Calculated properties

Calculations on the Mg_Na defect in NaLaOsH6 [F-43m, No. 216] (1 out of 8) with MACE-MPA-0 (machine-learned potential) yield a substitution energy E_sub of 0.38 eV. Calculations on Ce2U2B3C5 [Pmm2, No. 25] with DFT (PBEsol) yield an E_form of -0.34 eV per atom. Calculations on an isolated sheet of ScSbSe2Te with r2SCAN meta-GGA (remark: doubtful) yield an ionization potential (IP) of 4.97 eV. With TASK, we obtain for a sheet of orthorhombic SiAs2 [Pbam] (1 layer) an ionization potential (IP) of 5.48 eV. Calculations on Mo substituting for Ta in wolframite-type ScTaO4 [P2/c] (1 in 4) with HSE06 hybrid DFT (remark: doubtful) yield a calculated largest Eg near the Fermi energy of 2.134 eV. Calculations on the (010) surface of MgRh2Zn3 [P21/m] (8.1 Å film) with AM05 yield a density of states N(E) averaged over approximately EF ± 0.2 eV of 0.462 states/eV per atom. Calculations on MgMnVP2O8F2 [P-1, No. 2] with r2SCAN meta-GGA yield a maximum site-projected spin moment of 3.813 μB. Calculations on the Pb_Al defect in D0c Pt3Al (1 out of 8) with LAK yield a density of states N(E) averaged over approximately EF ± 0.4 eV of 0.503 states/eV per atom. Calculations on V2Si2O7 [Fd-3m, No. 227] with r2SCAN+D3(BJ)-ATM yield a maximum site-projected spin moment of 1.568 μB. Calculations on the (100) LaZn4 surface [Cmcm, No. 63] (9.4 Å slab) with DFT (PBEsol) yield a surface energy γ of 1.17 J/m2. With vdW-DF3-opt1, we obtain for the Sc_i (q = 0) defect in Y2Sc3InN6 [Pmm2, No. 25] (24-atom cell, μi = μi(pure element)) a defect formation enthalpy ΔHf of 4.17 eV. With DFT-LDA, we obtain for the (100) surface of TlHF2 [I4/mcm] (14.6 Å film) an E_vac − E_CBM of 3.76 eV.